DFT results

r2SCAN+rVV10 gives the band of the O-H stretch of OH bonded to Si (one mode per cell) at the reacting site before the step Mg-O-H* + HfCl4 → Mg-O-HfCl3* + HCl (earlier: MgCp2 binds at O-H and loses Cp as CpH, then H2O replaces the grafted group's Cp with OH, releasing CpH) on α-cristobalite SiO2(101) surface with 4.9 single silanol groups per nm² (1.6 nm² supercell) (remark: such values missed their lab check in r2SCAN+rVV10; other bonds also changed, which the equation doesn't show) a harmonic wavenumber of 3777 cm-1, an anharmonic wavenumber (Morse estimate) of 3588 cm-1 and a harmonic wavenumber with D in place of H of 2750 cm-1.